DFT results

Formula; Space group; Case; Method; Remark; Result
a free-standing (001) film of 6 cation layers cut from non-polar orthorhombic (Pbcn) Hf0.5Zr0.5O2; -; indexed on a 5.0 × 5.7 × 5.2 Å cell, Hf and Zr in alternate planes, with 2 H2O taken up on each face per 28 Å² cell; HSE06 on r2SCAN+rVV10 geometries; the same calculation in r2SCAN+rVV10 missed its lab check; "specific surface energy (mean of both faces, relative to the crystal and free H2O at 0 K) -0.1 J/m^2; E_ads per H2O on the clean slab (negative if exothermic) -1.516 eV"
YMg4Cu; Cmmm; geometry optimized at the r²SCAN level, axis convention c < a < b; HSE06 + Boltzmann transport with a constant mean free path; "the same calculation in r2SCAN missed its lab check; a component's sign depends on the scattering that is assumed; so anisotropic that a polycrystal's value can lie far from the mean"; "ordinary low-field Hall coefficient R_H for B ∥ a at 295 K (negative for electrons) -0.372 ×10⁻¹⁰ m³/C; normal Hall coefficient at 295 K (low field along b, negative for n-type conduction) -0.037 ×10⁻¹⁰ m³/C; weak-field ordinary Hall constant at 295 K for a c-axis field (positive if hole-like) -4.31 ×10⁻¹⁰ m³/C; directional mean of the ordinary Hall coefficient for ω_cτ ≪ 1 at 295 K (R_H < 0 for electrons) -1.57 ×10⁻¹⁰ m³/C"
amorphous In-Ga oxide (In:Ga = 1:5); -; O atom (bonded to 1 In and 3 Ga at 1.88 to 2.13 Å), defect-free, quenched sample 1; r2SCAN with semicore states; "such values missed their lab check; a learned potential made the glass"; ¹⁷O quadrupolar coupling constant C_Q -1.40 MHz
monoclinic ZrO2, space group P21/c, with Ge substituted on 6.25% of the cation sublattice; -; +2% biaxial strain relative to the polar phase's (001) plane, lowest-energy orientation for this phase, one Zr30Ge2O64 SQS cell; DFT (PBEsol); not checked against measurements; energy above the polar Pca2_1 film -71.7 meV per formula unit
defect complex of an oxygen vacancy and an added nitrogen atom near the a-Al2O3/a-InGa3Zn2O8 heterointerface; -; a-InGa3Zn2O8 side of interface 1, d = 4.9 Å; r2SCAN meta-GGA; "one site in one model; a lower structure may be missing; not checked against measurements"; N binding energy with E_F at the conduction band edge of a-InGa3Zn2O8 (free-atom reference, positive = bound) 4.03 eV
the reaction CHC* → C2* + H* on Mo(110) precovered with 14.3 O per nm²; -; 1.12 nm² cell; harmonic transition-state theory on rev-vdW-DF2; "this method missed its lab check on clean surfaces' barriers; the surface itself rearranges; the layer rearranges into a higher form than its reference, and a lower one may exist; an adsorbed atom has sunk below the surface; the search may have missed a lower arrangement of the layer; no saddle, and the path may rise further"; log10 of the reverse reaction rate per site in s⁻¹ at unit coverages and 300 °C -3.1
Ru(0001) with a quarter monolayer of atomic oxygen adsorbed at hcp hollows in a (2×2) arrangement; -; I atom (bonded to Si) of intact adsorbed SiH2I2, coverage = 0.99/nm2; r2SCAN on r2SCAN+rVV10 geometries; at best metastable, as a reacted form is lower; ground-state q_Bader(I) -0.52 e
vacuum-separated HfO2 (101) slab containing 8 cation planes and constructed from the non-centrosymmetric orthorhombic structure (space group Pca2_1); -; P ∥ c, 1 HF(ads) per face, 36 Å² cell; r2SCAN+rVV10; "not checked against measurements; sensitive to the arrangement of H"; "vacuum level difference between the polar faces (positive minus negative) -2.61 eV; change in ionization potential relative to the bare film (from the bulk VBM, averaged over both surfaces) 1.13 eV"